Simulation summary

* Nb2As3P, (010) film, about 8 Å thick (on the ordered crystal's own axes), with Si for the outermost As: GGA-PBEsol (remark: doubtful: the cells may differ in a second way, such as a distortion that only some of them made, so their differences needn't come from the stated change) distance from a substituted site to the nearest host atom in the film 2.541 Å
* WMo, thin (001)-oriented layer, around 13 Å thick, {110} surface in the parent cubic setting, substitutional Nb on the outermost Mo sites: GGA-PBEsol (remark: doubtful: the result may have an error that comes from the set-up or the analysis) distance from a substituted site to the nearest host atom in the film 2.726 Å
* nickel, thin (111)-oriented layer, approx. thickness 10 Å, Au instead of the outermost Ni: GGA-PBEsol (remark: doubtful) distance from a substituted site to the nearest host atom in the film 2.842 Å
* MoPt, thin (001)-oriented layer, ~10 Å slab cut parallel to {10-10} of the hexagonal parent structure, with Ir occupying the outermost Pt sites: LDA (remark: doubtful) distance from a substituted site to the nearest host atom in the film 2.595 Å
* Ni2In3, thin (0001)-oriented layer, approx. thickness 10 Å, Au instead of the outermost In: GGA-PBEsol (remark: doubtful) distance from a substituted site to the nearest host atom in the film 2.525 Å
* lithium iodide, thin (001)-oriented layer, approx. thickness 15 Å, Cu instead of the outermost Li: GGA-PBEsol (remark: doubtful) distance from a substituted site to the nearest host atom in the film 2.566 Å
* zinc metal, thin (10-10)-oriented layer, approx. thickness 12 Å, Ag instead of the outermost Zn: GGA-PBE (remark: doubtful) distance from a substituted site to the nearest host atom in the film 2.871 Å